Calculations on RuMgO3 [C2/c] with r2SCAN+rVV10 (remark: doubtful: it includes the strain energy of another functional's geometry) yield a relative total energy (R-3 phase taken as zero) of 84.98 meV/atom.